{"compound": "GaEt3 adsorbed on α-cristobalite SiO2(101) with 4.9 Si-CH3 per nm²", "system": "coverage 0.61 per nm², intact", "method": "HSE06-D3//r2SCAN+rVV10", "remark": "not checked against measurements", "energy of adsorption, negative when adsorption is favorable [eV]": -0.64}
{"compound": "Ge-doped polar orthorhombic (Pca2_1) ZrO2 with Ge on 6.25% of cation sites, the dopants filling adjacent cation planes normal to the polar phase's c axis in turn", "system": "unstressed Zr30Ge2O64 supercell, single-domain, long axis labelled 1, positive 3 along the polarization relative to the fluorite parent phase", "method": "DFT (LDA)", "remark": "not checked against measurements", "elastic tensor component C11 [GPa]": 352, "elastic tensor component C22 [GPa]": 374, "elastic tensor component C33 [GPa]": 384, "elastic tensor component C23 [GPa]": 134, "elastic tensor component C13 [GPa]": 120, "elastic tensor component C12 [GPa]": 141}
{"compound": "zb-ZnO:Mg with Mg on 41.7% of cation sites", "system": "zero external stress, random alloy modelled by one Zn28Mg20O48 SQS", "method": "DFT-r2SCAN", "remark": "the same calculation in HSE06 missed its lab check", "theoretical band gap (counting any defect levels) [eV]": 2.19}
{"compound": "hydroxylated m-ZrO2(-111) with 4.5 bridging OH/nm²", "system": "reaction [C6H6N]* + Ru(EtCp)2 → EtCp* + [C6H6N]Ru(EtCp)* (Ru(EtCp)2 = bis(ethylcyclopentadienyl)ruthenium) at a full inhibitor layer of aniline (bound by aniline + OH* → C6H6N* + H2O; 2.3 per nm²), 1.33 nm² surface unit cell, gas-phase pressure of 10 Pa", "method": "transition-state theory on r2SCAN+rVV10", "remark": "not checked against measurements; from a constrained structure, not a true saddle; the product can fall back, so it assumes a further step that takes 1 s; with estimated vibrations", "base-10 logarithm of the per-site net rate in s⁻¹ at 150 °C, assuming no competing reactions": -26.0, "base-10 logarithm of the per-site net rate in s⁻¹ at 250 °C, assuming no competing reactions": -23.9, "base-10 logarithm of the per-site net rate in s⁻¹ at 350 °C, assuming no competing reactions": -22.4}